{"compound": "AgUNbO6", "space_group": "P-31c", "method": "DFT-HSE06", "theoretical smallest direct band-gap energy E_g,dir [eV]": 2.93, "theoretical band gap with SOC [eV]": 2.67, "theoretical minimum direct band gap with spin-orbit coupling [eV]": 2.69}
{"compound": "C16H22CdN4O8", "space_group": "P-1", "method": "DFT-HSE06", "theoretical smallest direct band-gap energy E_g,dir [eV]": 3.27, "theoretical band gap with SOC [eV]": 3.18}